rhombohedral ordered Sn0.4Si0.6C in #160 by DFT-PBE -> m_e* 0.33 m₀